First-principles data

Formula	Symmetry	Case	Theory	Remark	Result
reaction Ir(C2H4)2(acac)(g) → Ir(s) + 13/4 C2H4(g) + 2 CO(g) + 1/2 CH4(g)	-	acac: acetylacetonate	ωB97M(2) with measured sublimation enthalpies	the same calculation in ωB97M-V missed its lab check	ΔH$_{rxn}$(298 K) 2.25 eV
zircon-type HfSiO$_4$	-	lanthanum–silicon complex (LaHf–SiHf), in its lowest form at each charge	HSE06	the pair may not be bound; not checked against measurements	(2-/3-) charge transition level above the VBM 5.83 eV; pressure coefficient of the energy separation from the VBM up to the (-2/-3) level 51 meV/GPa; pressure coefficient of E$_C$ − ε(-2/-3) -27 meV/GPa
Ru	P63/mmc	Te on Ru's site at the coherent twin boundary on (10-11)	PBEsol on r2SCAN geometries	not checked against measurements	E$_{seg}$ at the tighter in-plane site of the fault, negative for binding -0.475 eV
bare (010) surface of β-Ga$_2$O$_3$	-	reaction H2 → H* + H* (dissociative adsorption), 1.37 nm² cell	r2SCAN+rVV10	a product with both H on O may be much lower	ZPE contribution to the overall reaction energy, from the separated reactants to the product 0.23 eV
pristine platinum (111) substrate	-	Si atom (in Cl3Si; bonded to 3 Cl, and to Pt of the surface) of reacted Si2Cl6 (split into Cl3Si (on Pt), Cl2Si (on Pt) and Cl (on Pt)), coverage 0.94 per nm²	PBEsol ΔSCF on r2SCAN+rVV10 geometries	not checked against measurements; other products may be lower	work-function-corrected Si 2p3/2 BE shift (adsorbate-free surface Φ added) relative to Si bonded to 3 Cl and Si in gas-phase Si$_2$Cl$_6$ -1.83 eV
amorphous InGaZnO4 with 6.9 OH per nm²	-	surface O atom (bonded to Zn and Ga, and to Si of the adsorbate; 0.4 Å below the adsorbate-free surface's top heavy atom) beside reacted SiH2(NEt2)2 (turned into C8H23N2Si (with H from the slab, on Ga and O)), coverage 0.43 per nm²	r2SCAN on r2SCAN+rVV10 geometries	one small patch, and a learned potential made the glass; the surface is metastable, as it has a lower form; other products may be lower	Bader atomic charge q(O) in the electronic ground state -1.48 e; q$_{Bader}$(O) with the core hole (hole charge included) -0.88 e
Ga-doped m-Hf$_{0.75}$Zr$_{0.25}$O$_2$ (P21/c), 12.5 cat% Ga, with 3.12% compensating O vacancies	-	stress-free, one quasi-random Hf21Zr7Ga4O62 cell	HSE06	-	mean static relative permittivity at constant strain 17.8; smallest principal component of the clamped static dielectric tensor 15.0; intermediate principal static dielectric constant at constant strain 18.3; highest principal static k value at fixed strain 20.2
H transfer from adsorbed SiHBr to the Mo/Si-terminated tetragonal MoSi$_2$(110) surface to give SiBr* and H*	-	-	harmonic transition-state theory on rev-vdW-DF2	this method missed its lab check on barriers; only an estimate, as no saddle converged	log10 of the forward rate coefficient in s⁻¹ at 200 °C 9.5; log10 of the forward rate coefficient in s⁻¹ at 300 °C 10.1; log10 of the forward rate coefficient in s⁻¹ at 400 °C 10.5; log10 of the reverse rate constant in s⁻¹ at 300 °C, per site at unit coverages 8.8